DFT results

With HSE06 hybrid DFT, we obtain for WMo2S2Se2Te2 (P3m1, trigonal) a calculated band-gap energy of 0.00 eV.
With LDA (VWN), we obtain for 2H-niobium diselenide (P63/mmc, hexagonal) a calculated band-gap energy of 0.00 eV. In experiments on NbSe2 (P63/mmc), the band gap is 0 eV (2H, a metal, no gap).